Simulation summary

compound & space group & system & method & remark & result \\
\hline
rhombohedral CuHfNS & R-3m & - & r2SCAN & - & hole eff. mass (directional harmonic avg.) 0.948 m_e \\
rhombohedral intermetallic Pd2AuBi4 & R-3m & (10-11) slab, film 11.8 angstroms in thickness & r2SCAN & doubtful & density of electronic states g(E) within roughly 0.2 eV on either side of the Fermi level 0.300 states/eV per atom \\
rhombohedral intermetallic Rh3In3Ga & R-3m & Ag dopant on an In site (Ag(In)), 16.7% Ag doping & N12 & - & density of electronic states g(E) within roughly 0.4 eV on either side of the Fermi level 0.473 states/eV per atom \\
tetragonal intermetallic BaSr2In3 & P4/mmm & (101) slab, film 7.7 angstroms in thickness & r2SCAN & - & surface energy per unit area 0.7 J/m² \\
MnCrPt6 & P4/mmm & - & HSE06 & doubtful: it includes the strain energy of another functional's geometry & enthalpy of mixing ΔH_mix from the Pm-3m end members MnPt3 and CrPt3 -5.125 meV per atom \\
orthorhombic intermetallic Ca6Pd5Ag & Cmmm & (010) slab, film 22.3 angstroms in thickness & r2SCAN & - & mean NN distance 2.981 Å; geometric slab thickness excluding atomic radii 20.32 Å; shortest interatomic distance d_min 2.870 Å \\
FePTe & P21/c & neutral Te vacancy, 36-atom cell & mTASK & doubtful & total spin magnetic moment of the cell 4 μB; largest local magnetic moment (spin contribution) 2.273 μB \\
VPt8 & I4/mmm & (110) surface, 17.6 Å film & PBEsol & - & density of electronic states g(E) within roughly 0.2 eV on either side of the Fermi level 1.059 states/eV per atom \\
monoclinic Ga2BP3 & Cm & (010) slab, film 16.3 angstroms in thickness & HSE06 & - & IP 5.6 eV \\
rhombohedral intermetallic RuIr2Co2 & R-3m & - & r2SCAN+rVV10 & doubtful: it includes the strain energy of another functional's geometry & formation enthalpy 0.1 eV/atom \\
monoclinic Ba2CN2I2 & C2/m & - & r2SCAN & - & lattice parameter a 10.82 Å; unit cell dimension b 4.823 Å; unit cell dimension c 8.123 Å \\
cation-ordered rock-salt Li3NbO4 & - & Ge dopant on a Nb site (Ge(Nb)), 1 of 4 replaced & r2SCAN & - & substitutional energy 6.7 eV \\